When Mo_Cr^0 in MoCr2 in Fd-3m (Mo-rich environment, 24 atoms per supercell) is calculated with optB86b-vdW, the formation energy is 0.77 eV.
We ran DFT (LDA) on a neutral H vacancy (site 2 of 3) in LiYB4H16 in P-42m (44-atom cell, from the pure elements) (remark: doubtful: it includes the strain energy of another functional's geometry) and found that its formation energy is 2.21 eV.
When V_Li^0 in LiFePb2O6 in R3 (pure-element reservoirs, 40-atom supercell) is calculated with BEEF-vdW (remark: doubtful: it includes the strain energy of another functional's geometry), the formation energy is 3.76 eV.
When V_Ge^0 (site 13 of 13) in ordered Sn0.5Ge6.5C in Cm (pure-element reservoirs, 48-atom supercell) is calculated with DFT-r2SCAN (remark: doubtful: a label or description may not fit the structure that was computed), the formation energy is 0.53 eV.